## MnRh6Zn5 (Cmmm)
r²SCAN results
magnetization M: 0.0 μB/atom

## Ba4BiSe2 (I41/amd)
r2SCAN+rVV10 results
magnetization M: 0.1 μB/atom

## CsNaVCl6 (C2)
r2SCAN+U+rVV10 results
magnetization M: 0.1 μB/atom

## Cs3CeSb2Te6 (C2/m)
r2SCAN+rVV10 results
magnetization M: 0.0 μB/atom